DFT results

Ba2LuBiO6 in Fm-3m, neutral O vacancy, 30-atom cell by r2SCAN+D3(BJ) → computed largest eigenvalue gap in the neighborhood of the Fermi level 1.739 eV, computed energy of the lowest unoccupied state relative to the highest occupied state 1.739 eV
YSc3In2N6 in P-3m1, Pb substituting for In, 1 in 8 by HSE06 → computed largest eigenvalue gap in the neighborhood of the Fermi level 1.685 eV, computed energy of the lowest unoccupied state relative to the highest occupied state 0.000 eV
CaMnF₅ in C2/c, Cd replacing Ca, 1 in 4 by HSE06 (remark: not the ground state; doubtful) → computed largest eigenvalue gap in the neighborhood of the Fermi level 2.850 eV
MgGd₃AlS₇ in P6₃ by HSE06 → computed largest eigenvalue gap in the neighborhood of the Fermi level 3.335 eV, computed energy of the lowest unoccupied state relative to the highest occupied state 3.335 eV, highest spin moment of any atom 7.016 Bohr magnetons
BeCd4Te5 in I-4 by PBEsol → computed largest eigenvalue gap in the neighborhood of the Fermi level 1.082 eV, computed energy of the lowest unoccupied state relative to the highest occupied state 1.082 eV
Rb₄HfTe₄ in I-42m, P replacing Te, 1 in 16 by r2SCAN → computed largest eigenvalue gap in the neighborhood of the Fermi level 1.782 eV, computed energy of the lowest unoccupied state relative to the highest occupied state 0.555 eV
MgPdF₆ in R-3, Ca replacing Mg, 1 in 4 by r2SCANh → computed largest eigenvalue gap in the neighborhood of the Fermi level 3.407 eV, computed energy of the lowest unoccupied state relative to the highest occupied state 3.407 eV
Ba2VN3 in Cmce by HSE06 → computed largest eigenvalue gap in the neighborhood of the Fermi level 2.465 eV, computed energy of the lowest unoccupied state relative to the highest occupied state 2.465 eV
SrScAgSSe2 in Cmcm, neutral Li interstitial, 36-atom cell by HSE06 (remark: doubtful: a missing or small moment may come from starting with too little spin, or none) → computed largest eigenvalue gap in the neighborhood of the Fermi level 1.911 eV, computed energy of the lowest unoccupied state relative to the highest occupied state 0.000 eV
Sr2GeO4 in Fddd, Si substituting for Ge, 1 in 4 by RS-DDH → computed largest eigenvalue gap in the neighborhood of the Fermi level 6.652 eV, computed energy of the lowest unoccupied state relative to the highest occupied state 6.652 eV
MgMoN2 in P63/mmc, Y substituting for Mg, 1 in 8 by HSE06 (remark: doubtful) → computed largest eigenvalue gap in the neighborhood of the Fermi level 0.845 eV, total spin magnetic moment of the cell 0.500 Bohr magnetons, highest spin moment of any atom 0.149 Bohr magnetons
monoclinic indium vanadate in C2/m, Nb replacing In (site 1 of 2), 25% Nb by HISS → computed largest eigenvalue gap in the neighborhood of the Fermi level 3.369 eV, computed energy of the lowest unoccupied state relative to the highest occupied state 3.369 eV, total spin magnetic moment of the cell 2 Bohr magnetons, highest spin moment of any atom 0.743 Bohr magnetons
K3CaHP2O8 in C2/m, neutral Ca vacancy, 60-atom cell by DD-r2SCANH → computed largest eigenvalue gap in the neighborhood of the Fermi level 6.199 eV, total spin magnetic moment of the cell 2 Bohr magnetons, highest spin moment of any atom 0.498 Bohr magnetons
ordered InP₀.₁₂₅As₀.₈₇₅ in Pmm2, Si replacing As (site 5 of 5), 1 in 14 by HSE06 → computed largest eigenvalue gap in the neighborhood of the Fermi level 0.301 eV, computed energy of the lowest unoccupied state relative to the highest occupied state 0.000 eV
ZrTiGe4O12 in C2, neutral O vacancy (site 2 of 6), 36-atom cell by r2SCAN0 → computed largest eigenvalue gap in the neighborhood of the Fermi level 4.447 eV, computed energy of the lowest unoccupied state relative to the highest occupied state 4.447 eV
Ga₂S₂Te in I4₁md, Re replacing Ga, 1 in 16 by r2SCAN (remark: doubtful) → computed largest eigenvalue gap in the neighborhood of the Fermi level 0.811 eV
LaOAt, sheet by HSE06 → computed largest eigenvalue gap in the neighborhood of the Fermi level 4.413 eV, computed energy of the lowest unoccupied state relative to the highest occupied state 4.413 eV
LaSi2TaO8 in I-4, neutral Si interstitial, 24-atom cell by LDA (remark: doubtful: a missing or small moment may come from starting with too little spin, or none) → computed largest eigenvalue gap in the neighborhood of the Fermi level 2.143 eV, computed energy of the lowest unoccupied state relative to the highest occupied state 0.000 eV
H₂NiSeO₅ in C2/c by r2SCAN → computed largest eigenvalue gap in the neighborhood of the Fermi level 2.753 eV, computed energy of the lowest unoccupied state relative to the highest occupied state 2.753 eV
ordered BaSe₀.₂₅Te₀.₇₅ in Cmmm, neutral vacancy on the Ba sublattice (next to 2 Se and 4 Te), 32-atom cell by LDA (remark: doubtful: the moment doesn't fit the electron count, so bands are partly filled on this k-mesh) → computed largest eigenvalue gap in the neighborhood of the Fermi level 1.587 eV, computed energy of the lowest unoccupied state relative to the highest occupied state 0.000 eV
germanium diselenide in I-42d by r2SCANh → computed largest eigenvalue gap in the neighborhood of the Fermi level 2.662 eV, computed energy of the lowest unoccupied state relative to the highest occupied state 2.662 eV; vs experiment: GeSe2 (amorphous): optical gap 2.1 eV (298 K)
NaScAs₂O₇ in C2, Sn replacing As, 25% Sn by AM05 → computed largest eigenvalue gap in the neighborhood of the Fermi level 3.353 eV, computed energy of the lowest unoccupied state relative to the highest occupied state 0.064 eV
gallium oxide in R3m, neutral vacancy on the O sublattice (site 3 of 3), 35-atom cell by GW (G₀W₀@r2SCAN) (remark: doubtful) → computed largest eigenvalue gap in the neighborhood of the Fermi level 2.077 eV; vs experiment: undoped Ga2O3 (C2/m): band gap 4.9 eV (direct)
AuBiOSe in P2₁, Te replacing Se (site 1 of 2), 1 in 8 by SCAN+rVV10 → computed largest eigenvalue gap in the neighborhood of the Fermi level 0.772 eV, computed energy of the lowest unoccupied state relative to the highest occupied state 0.772 eV
K₂PdTe₂ in C2/m, neutral H interstitial, 35-atom cell by r2SCAN → computed largest eigenvalue gap in the neighborhood of the Fermi level 0.462 eV, computed energy of the lowest unoccupied state relative to the highest occupied state 0.000 eV
InGa2AlP4 in Amm2 by EV93 → computed largest eigenvalue gap in the neighborhood of the Fermi level 1.751 eV, computed energy of the lowest unoccupied state relative to the highest occupied state 1.751 eV
NaCdSb in P4/nmm, neutral vacancy on the Cd sublattice, 24-atom cell by r2SCAN → computed largest eigenvalue gap in the neighborhood of the Fermi level 0.599 eV, computed energy of the lowest unoccupied state relative to the highest occupied state 0.000 eV
MgZn₃SeTe₃ in R3m, neutral Zn on the Te site (site 3 of 3), 32-atom cell by HSE06 → computed largest eigenvalue gap in the neighborhood of the Fermi level 0.491 eV, computed energy of the lowest unoccupied state relative to the highest occupied state 0.000 eV
ordered Ge₀.₇₅Si₀.₂₅ in P2₁/m, Ga replacing Ge (site 4 of 6), 1 in 24 by HSE06 → computed largest eigenvalue gap in the neighborhood of the Fermi level 0.620 eV, computed energy of the lowest unoccupied state relative to the highest occupied state 0.000 eV
HfSnO₄ in Cmmm, Sb replacing Sn, 1 in 8 by r2SCAN → computed largest eigenvalue gap in the neighborhood of the Fermi level 2.469 eV, computed energy of the lowest unoccupied state relative to the highest occupied state 0.000 eV
BaAl2Ti2O8 in P-3, neutral Ti vacancy, 26-atom cell by PBEsol → computed largest eigenvalue gap in the neighborhood of the Fermi level 2.987 eV, computed energy of the lowest unoccupied state relative to the highest occupied state 0.000 eV
LiSr₃TaO₆ in R-3c, neutral vacancy on the Sr sublattice, 44-atom cell by HSE06 → computed largest eigenvalue gap in the neighborhood of the Fermi level 4.750 eV, computed energy of the lowest unoccupied state relative to the highest occupied state 0.413 eV, total spin magnetic moment of the cell 2 Bohr magnetons, highest spin moment of any atom 0.444 Bohr magnetons